Calculated properties

At the r²SCAN level, tetragonal ScTa2Al4 (space group I4/mmm) shows a calculated band-gap energy of 0.00 eV. At the HSE06 level, hexagonal CaCuSb (space group P6_3/mmc) shows a calculated band-gap energy of 0.29 eV.